| formula | space group | case | theory | remark | result |
|---|---|---|---|---|---|
| Sc₃MnN (scandium manganese nitride) | #167 | - | WC | - | magnetic moment per atom 0.59 μB per atom |
| B1 NbC | - | Se_C, on 1 of 16 sublattice sites | r2SCAN | - | unit-cell parameter a 4.543 Å; average nearest-neighbor distance at the 6-coordinate dopant site 2.523 Å; ΔV_atom/V_atom 4.230 % |
| Hf2SnS5Se | Cm | sheet, 1 layer | LDA | - | VBM depth below vacuum 6.34 eV |
| CaNiGa₆ intermetallic | #123 | Zn_Ga (5-fold site), on 1 of 24 sublattice sites | r²SCAN+rVV10 | doubtful: the average over energy may be far from the value at the Fermi level itself, and can even change the other way | DOS within ~0.4 eV of EF 0.259 states/eV per atom |